Al₂HgSiO₆ [#5] by DD-RSH-CAM with spin-orbit coupling => calculated bandgap difference (lowest direct − fundamental, DD-RSH-CAM) 0.08 eV
AgSrTeF [#129] by DD-RSH-CAM with spin-orbit coupling => calculated bandgap difference (lowest direct − fundamental, DD-RSH-CAM) 0.00 eV
SrMg₂AlN₃ (strontium magnesium aluminum nitride) [#58] by DD-RSH-CAM with spin-orbit coupling => calculated bandgap difference (lowest direct − fundamental, DD-RSH-CAM) 0.00 eV
alpha-sodium aluminum dioxide by DD-RSH-CAM => calculated bandgap difference (lowest direct − fundamental, DD-RSH-CAM) 0.00 eV
AcWN₃ (actinium tungsten nitride) [#161] by DD-RSH-CAM with spin-orbit coupling => calculated bandgap difference (lowest direct − fundamental, DD-RSH-CAM) 0.12 eV
AlP [P63cm] by DD-RSH-CAM => calculated bandgap difference (lowest direct − fundamental, DD-RSH-CAM) 0.00 eV
zinc tin nitride [#115] by DD-RSH-CAM with spin-orbit coupling => calculated bandgap difference (lowest direct − fundamental, DD-RSH-CAM) 0.00 eV